{"formula": "lone Ti atom on a substrate-free pristine 1H-NbS2 single layer", "case": "adsorbed state, relaxed", "xc": "rev-vdW-DF2", "q_Bader(Ti) [e]": 1.39, "m_Hirshfeld(Ti) [μB]": 0.00, "spin moment of the whole cell (N↑ − N↓) [μB]": 0, "shortest Ti–S interatomic distance [angstrom]": 2.23, "shortest Ti–Nb interatomic distance [angstrom]": 3.01}